First-principles data

r²SCAN+D3(BJ) gives C14H8ClNO2 (P212121) (at 1.5 GPa) a lowest optical phonon at the zone centre (negative if imaginary) of 26.84 cm⁻¹.

SevenNet-l3i5 (machine-learned potential) predicts that LuNi2 Laves phase (Fd-3m) has a lowest optical phonon at the zone centre (negative if imaginary) of 108.2 cm⁻¹.